{"compound": "tetragonal ZrTa7C8", "space_group": "I4/mmm", "system": "(001) in-plane biaxial strain of +2.4%", "method": "MACE-MPA-0 (machine-learned potential)", "volume [Å3/atom]": 11.8}
{"compound": "Cd4STe2Se", "space_group": "Pmm2", "method": "Stillinger-Weber (force field)", "volume [Å3/atom]": 29.9}
{"compound": "tetragonal CeCu2SiGe", "space_group": "I4mm", "method": "LDA", "magnetic moment [μB per atom]": 0.08}
{"compound": "cubic MnRhNiSn", "space_group": "F-43m", "method": "PBE", "electronic density of states near the Fermi level (within about 0.2 eV) [states/eV per atom]": 0.735, "mean Fermi velocity ⟨v_F⟩ [10⁵ m/s]": 4.092, "spin polarisation near the Fermi level [%]": -32.14, "maximum site-projected spin moment [μ_B]": 3.609}